Computed values

We ran r²SCAN ΔSCF on r²SCAN+rVV10 geometries on an F atom (bonded to C, and to Al of the surface) of intact adsorbed CF4 on bare α-Al2O3(0001) (coverage 0.73 per nm²) (remark: its lab check passed, but had no case like this) and found that its BE(F 1s) relative to E_vac of the surface prior to adsorption (single-line experimental calibration) is 695.23 eV.
When an F atom (bonded to 3 Hf of the surface) of reacted NF3 (split into FN (on O) and 2 × F (on Hf)) on hydroxylated m-HfO2(-111) with terminal and bridging OH coverages of 2.3 and 2.3 nm⁻² (θ = 0.76 nm⁻²) is calculated with HSE06 ΔSCF on r²SCAN+rVV10 geometries (remark: its lab check passed, but had no case like this; other products may be lower), the BE(F 1s) relative to E_vac of the surface prior to adsorption (single-line experimental calibration) is 690.60 eV.